With r2SCAN meta-GGA, we obtain for an interstitial H atom at the TiN(111)/Al₃Sc(111) coincidence interface with Ti termination on the TiN side (minimum-energy site, areal solute density 1/0.87 nm⁻², commensurate 1:4 surface cells, θ = 0°, ε(TiN) = -3.4%, -3.4%) (remark: an idealized interface, with no sites tried inside the TiN) a shortest H-Ti distance from the solute of 1.85 Å, a shortest H-Sc distance from the solute of 1.86 Å, a shortest H-N distance from the solute of 2.54 Å, a Bader charge of the H solute of -0.77 e and a Voronoi volume of the H solute of 9.6 Å³.

Calculations on the interfacial hydrogen interstitial in coincidence-matched C54-TiSi₂(001)/TiN(111) with the TiN slab terminated by Ti (most stable site, one solute atom per 1.38 nm², matched at 7:19 surface cells, rotated by 4.2°, TiN strained by -3.1% and -3.6%, with a the shortest axis and c the longest) with r2SCAN meta-GGA (remark: an idealized interface, with no sites tried inside the TiN; may not be fully relaxed; the host has moments that may be an artifact; the interface was relaxed in a higher electronic state) yield a shortest H-Ti distance from the solute of 1.87 Å, a shortest H-Si distance from the solute of 2.45 Å, a shortest H-N distance from the solute of 2.58 Å, a Bader charge of the H solute of -0.70 e and a Voronoi volume of the H solute of 9.1 Å³.

With r2SCAN meta-GGA, we obtain for hydrogen incorporated interstitially at the coincidence phase boundary between Si-terminated, (111)-oriented CoSi₂ and (0001)-oriented titanium (minimum-energy site, one solute / 0.86 nm², 7:12 surface supercell match, θ = 10.9°, Ti strains -2.2% and -2.2%) (remark: an idealized interface, with no sites tried inside the Ti; the partner has distorted; the host has moments that may be an artifact; the interface was relaxed in a higher electronic state) a shortest H-Ti distance from the solute of 1.86 Å, a Hirshfeld magnetic moment of the H solute of 0.00 μB and a Voronoi volume of the H solute of 10.1 Å³.